HSE06-D3(BJ) on r²SCAN+rVV10 geometries gives double-layer α-In2Se3 with an AcBbA lower layer (4-fold side up) and a BcCaB upper layer (4-fold side down) (in-plane lattice strained -2% along both axes, site letters run upward, cations lowercase and anions uppercase) (remark: not checked against measurements; a layer's own planes slip at some shifts, so it may keep its form only by symmetry) an electrostatic potential offset between vacuum plateaus (top minus bottom) of -5.2 mV.

optB86b-vdW predicts that a bilayer of H-WSTe (Te-W-S from the bottom) on MoSe2 in AbA AbA stacking (sites lettered from the bottom, anions in capitals, strained to a common lattice) (remark: not checked against measurements) has an electrostatic potential offset between vacuum plateaus (top minus bottom) of -1298.1 mV.

rev-vdW-DF2 gives an antiparallel bilayer of HfS2 on ZrS2 midway between AbC AcB and AbC BaC stacking (sites lettered from the bottom, anions in capitals, strained to a common lattice) (remark: not checked against measurements) an electrostatic potential offset between vacuum plateaus (top minus bottom) of 26.7 mV.

optB86b-vdW predicts that an untwisted (0°) bilayer of SnS2 atop HfS2 with the bottom-to-top stacking sequence AbC BcA (stacking order: bottom → top, anions: uppercase, in-plane lattices: strained to match) (remark: not checked against measurements) has an electrostatic potential offset between vacuum plateaus (top minus bottom) of -72.2 mV, an interlayer shear frequency ωS in the rigid-layer model of 13.4 1/cm and a rigid-layer breathing mode frequency of 31.7 1/cm.